HSE06 predicts that a Sn substitutional on Pt (SnPt) (next to 2 Cu and 10 Pt) in CuPt7 (space group No. 225) (1 in 28) has a near-Fermi-level density of states (DOS, window half-width ≈ 0.4 eV) of 0.741 states/eV per atom.